First-principles data

Within PBEsol, Zr4CoPd (I422, no. 97) is found to have a near-Fermi-level density of states (DOS, window half-width ≈ 0.4 eV) of 1.244 states/eV per atom and a highest Γ-point phonon frequency of the simulation cell of 219.9 cm⁻¹.
RuPdP (F-43m, no. 216) was studied in vdW-DF-C09 (remark: doubtful), where its near-Fermi-level density of states (DOS, window half-width ≈ 0.4 eV) equals 0.495 states/eV per atom.
PdTe (Cmcm, no. 63) was studied in LDA, where its near-Fermi-level density of states (DOS, window half-width ≈ 0.4 eV) equals 0.511 states/eV per atom.
Within LDA, HfMo3Se2Te6 (P3m1, no. 156) is found to have a near-Fermi-level density of states (DOS, window half-width ≈ 0.4 eV) of 0.280 states/eV per atom.
Within HSEsol, Si5C (P-6m2, no. 187) (uniaxial ε_[1-100] = -3%, ε_⊥ = 0) is found to have a near-Fermi-level density of states (DOS, window half-width ≈ 0.4 eV) of 0.084 states/eV per atom, an elastic strain energy of 9.409 meV atom⁻¹ and an axial stress under uniaxial loading (tensile positive) of -5.899 GPa.
Au2SbTe (Cm, no. 8) was studied in HSE06, where its near-Fermi-level density of states (DOS, window half-width ≈ 0.4 eV) equals 0.364 states/eV per atom.
Within PBEsol, Li5AgCu4 (Cmmm, no. 65) is found to have a near-Fermi-level density of states (DOS, window half-width ≈ 0.4 eV) of 0.321 states/eV per atom and a highest Γ-point phonon frequency of the simulation cell of 448.9 cm⁻¹.
Ca2La4CoNi3 (Cm) was studied in r2SCAN, where its near-Fermi-level density of states (DOS, window half-width ≈ 0.4 eV) equals 0.861 states/eV per atom, its highest Γ-point phonon frequency of the simulation cell equals 169.9 cm⁻¹ and its mixing energy relative to CaLa2Ni2 and CaLa2Co2 in the Cmmm structure equals 4.057 meV atom⁻¹.
Within r2SCAN, HfTi2InC (P4/mmm) is found to have a near-Fermi-level density of states (DOS, window half-width ≈ 0.4 eV) of 0.695 states/eV per atom.
Within r2SCAN+SOC, In3Al4P4Bi3 (R3m) is found to have a near-Fermi-level density of states (DOS, window half-width ≈ 0.4 eV) of 0.251 states/eV per atom.
Al2PN (P4/mmm, no. 123) was studied in LDA (VWN), where its near-Fermi-level density of states (DOS, window half-width ≈ 0.4 eV) equals 0.190 states/eV per atom.
Within BEEF-vdW, Sc2Co4BCSi2 (Amm2) is found to have a near-Fermi-level density of states (DOS, window half-width ≈ 0.4 eV) of 0.528 states/eV per atom and a mixing energy relative to ScCo2BSi and ScCo2CSi in the I4mm structure of -4.837 meV atom⁻¹.
Co3Ni5 (P2/m) was studied in r2SCAN, where its near-Fermi-level density of states (DOS, window half-width ≈ 0.4 eV) equals 0.927 states/eV per atom, its spin polarisation near the Fermi level equals -70.58 % and its maximum local spin moment equals 2.010 μB.
V3Mn6AlGa2 (Immm, no. 71) was studied in r2SCAN (remark: doubtful), where its near-Fermi-level density of states (DOS, window half-width ≈ 0.4 eV) equals 0.462 states/eV per atom, its spin polarisation near the Fermi level equals 7.03 %, its highest Γ-point phonon frequency of the simulation cell equals 338.3 cm⁻¹, its maximum local spin moment equals 3.421 μB and its mixing energy relative to VMn2Ga and VMn2Al in the Fm-3m structure equals 0.377 meV atom⁻¹.
WOCl3 (Cmcm, no. 63) was studied in r2SCAN+rVV10, where its near-Fermi-level density of states (DOS, window half-width ≈ 0.4 eV) equals 0.576 states/eV per atom and its highest Γ-point phonon frequency of the simulation cell equals 753.8 cm⁻¹.
Within PBEsol, Co2HfGa (P4/mmm, no. 123) is found to have a near-Fermi-level density of states (DOS, window half-width ≈ 0.4 eV) of 0.735 states/eV per atom and a highest Γ-point phonon frequency of the simulation cell of 239.5 cm⁻¹.
TiCo4Au (F-43m, no. 216) was studied in LDA, where its near-Fermi-level density of states (DOS, window half-width ≈ 0.4 eV) equals 1.354 states/eV per atom, its spin polarisation near the Fermi level equals -58.50 % and its maximum local spin moment equals 1.253 μB.
Within rSCAN, hexagonal ZrO is found to have a near-Fermi-level density of states (DOS, window half-width ≈ 0.4 eV) of 0.055 states/eV per atom.
Within HSE06, TaWGeSi3 (P4mm, no. 99) is found to have a near-Fermi-level density of states (DOS, window half-width ≈ 0.4 eV) of 0.184 states/eV per atom.
Within optB88-vdW, AuZn (P4/nmm, no. 129) (fixed AuAl cell) is found to have a near-Fermi-level density of states (DOS, window half-width ≈ 0.4 eV) of 0.343 states/eV per atom.
Nb3CuAu2Zn6 (Cmmm, no. 65) was studied in PBEsol, where its near-Fermi-level density of states (DOS, window half-width ≈ 0.4 eV) equals 0.405 states/eV per atom.
Within PBEsol, Ca8SnGeP2 (I4/mmm, no. 139) is found to have a near-Fermi-level density of states (DOS, window half-width ≈ 0.4 eV) of 0.395 states/eV per atom.
Within r2SCAN, CoNiZn2 (I4/mmm, no. 139) is found to have a near-Fermi-level density of states (DOS, window half-width ≈ 0.4 eV) of 0.672 states/eV per atom and a highest Γ-point phonon frequency of the simulation cell of 281.8 cm⁻¹.
BaCa3Pb8 (R32, no. 155) was studied in rev-vdW-DF2, where its near-Fermi-level density of states (DOS, window half-width ≈ 0.4 eV) equals 0.497 states/eV per atom.